First-principles data

r2SCAN run on Rh₄Sn₃As (space group Pm) finished: unit cell dimension a = 5.824 angstrom, cell parameter along the b axis = 3.733 angstrom, unit-cell edge length c = 6.561 angstrom
HISS run on ZrTiPd₁₄ (space group P4/mmm) finished: electronic DOS in a window of about ±0.4 eV centered on the Fermi energy = 0.456 states/eV per atom
r2SCAN run on InGa2Sb3 (space group Cc), Ti substituting for Ga (site 1 of 2), 1 in 12 finished: unit cell dimension a = 7.705 angstrom, cell parameter along the b axis = 13.32 angstrom, unit-cell edge length c = 7.706 angstrom, ⟨d⟩ from the doped site to its 4 NNs = 2.725 angstrom, volume change per atom = 0.688 %
r2SCAN run on Ta₂W₂S₇Te (space group P1), vanadium incorporated on the Ta sublattice (4-fold site), 1 in every 4 substituted (remark: doubtful: it includes the strain energy of another functional's geometry) finished: substitution energy E_sub = 0.33 eV
PBEsol run on YGeS (space group P4/nmm) (remark: without LO-TO splitting) finished: highest phonon wavenumber at q = 0 (without LO–TO splitting) = 291 cm^-1
PBEsol run on VPd₂Au₂ (space group I4/mmm), (110) slab, 7.8 Å thick film finished: work function Φ = 5.00 eV
r²SCAN+D3(BJ)-ATM run on KTaN2 (space group I-42d), neutral K vacancy, 32-atom cell, from the pure elements finished: energy of formation = 3.51 eV
TM run on ScIn₂N₃ (space group P3m1), neutral In-site vacancy (VIn) (site 2 of 2), calculated in a cell of 24 atoms (remark: doubtful) finished: calculated widest gap in the density of states around EF = 0.462 eV